Calculated properties

rev-vdW-DF2 gives adsorbed RhH(PF$_3$)$_3$ on Rh(111) a nearest-neighbor distance from adsorbate Rh to surface Rh of 2.62 Å, a nearest surface Rh distance from adsorbate P of 2.42 Å, a nearest surface Rh distance from adsorbate H of 1.79 Å, a longest Rh–P bond in the adsorbed species of 2.31 Å, a longest F–P bond in the adsorbed species of 1.63 Å and a d(Rh–H) in the adsorbate of 1.99 Å.